First-principles data

We ran PBE0-D3(BJ)//ωB97X-D3(BJ) on the gas-phase ion-pair formation e⁻ + SiH(NHtBu)2 → Si(NHtBu)2⁺ + H⁻ + e⁻ (remark: not checked against measurements) and found that its 0 K thermochemical threshold energy is 8.37 eV.